Calculated properties

1. Zr6NbRh5 (001) [No. 71], 13.7 Å film: HISS mean density of states in a window of roughly ±0.2 eV centred on E_F 0.479 states/eV per atom
2. AuSbS2 (100) [No. 2], 10.7 Å film: HSE06 calculated band gap E_g 2.17 eV
3. HfCoSi (100) [No. 129], 9.2 Å film: r²SCAN+rVV10 γ_surf 2.90 J/m²
4. MnHfF6 [No. 225]: HISS calculated largest energy gap near the Fermi level 6.827 eV, calculated energy gap between occupied and unoccupied states 6.827 eV, maximum local spin moment 4.491 μB
5. Ru3Rh3Co2 (11-20) [No. 166], 5.3 Å film: r2SCAN (remark: doubtful) mean density of states in a window of roughly ±0.2 eV centred on E_F 1.089 states/eV per atom, degree of spin polarisation around E_F -17.90 %, maximum local spin moment 2.155 μB
6. La2YNi [P4mm]: PBEsol (remark: without LO-TO splitting) highest optical phonon frequency at Γ 136 1/cm
7. Sr2Ag3Zn4Sn [C222], Ni substituting for Zn (site 1 of 3), 1 in 12: HSE06 mean density of states in a window of roughly ±0.4 eV centred on E_F 0.369 states/eV per atom
8. SnSi3C2Ge2 (110) [No. 42], 12.3 Å film: LDA EA 4.52 eV
9. WMo2S3Te3 [No. 8], sheet, 1 layer: rVV10 m_e* 0.66 m₀
10. Cd3Zn2Se3S2 [Cm]: PBEsol formation energy per atom -0.62 eV/atom
11. SrPdAuAs2 (100) [No. 129], 6.7 Å film: HSE06 calculated band gap E_g 0.00 eV
12. LaPdZnGa2 [No. 119]: PBEsol (remark: without LO-TO splitting) highest optical phonon frequency at Γ 214 1/cm